Simulation summary

With HSE06-D3(BJ)//r2SCAN+rVV10 with a ωB97M-V cluster correction, we obtain for the reaction O-Ge(OEt)3* + Se(SiMe3)2 → O-Ge(OEt)2(Se(SiMe3))* + SiMe3(OEt) (ligand swap with a co-reactant; following O-H* + Ge(OEt)4 → O-Ge(OEt)3* + EtOH; the grafted Ge is bonded to one O of the surface) on SiO2(101) (α-cristobalite, 4.9 single silanols/nm²) (A_cell = 1.63 nm²) (remark: not checked against measurements) an E_a (from the adsorbed state) of 1.43 eV, an E_TS relative to the separated reactants of 0.60 eV, a reverse barrier from the adsorbed products of 1.74 eV and an effective activation barrier E_eff (maximum height of any state above any preceding state, desorption included) of 1.43 eV.